Simulation summary

| Formula | Symmetry | System | Functional | Result |
|---|---|---|---|---|
| tetragonal TiTaNbRu3 | P4mm | Ta-site Mn, 1 in 4 | r2SCAN+rVV10 | density of states within about 0.4 eV of the Fermi level 0.635 states/eV per atom; spin polarisation near the Fermi level 9.24 %; net spin moment of the cell 5.575 μB; largest spin moment on one atom 4.050 μB |
| rhombohedral Ta2CrCo3 | R-3m | Co-site Ni, 1 in 12 | hybrid DFT (HSE06) | density of states within about 0.4 eV of the Fermi level 0.600 states/eV per atom |
| tetragonal Sc4SiSe3 | I4/mmm | neutral Si-site vacancy, 32-atom cell | MS-PBEl | density of states within about 0.4 eV of the Fermi level 0.469 states/eV per atom |
| trigonal TiMoSi3C5 | P3m1 | Mo-site vanadium, 1 in 4 | hybrid DFT (HSE06) | density of states within about 0.4 eV of the Fermi level 0.178 states/eV per atom |